GGA-PBEsol gives AuSbTe2 [R3m] a formation enthalpy of -0.07 eV atom⁻¹.